When LiMg₅ [P6̄2m, No. 189] is calculated with DFT (r2SCAN) (remark: doubtful: it includes the strain energy of another functional's geometry), the ΔE_mix vs. P63/mmc Mg and P63/mmc Li is -24.43 meV atom⁻¹.